Computed values

Formula & Space group & Case & Functional & Surface energy [J/m2] \\
\hline
Ir₃RhSi₂ & No. 115 & (211) surface & r²SCAN & 2.33 \\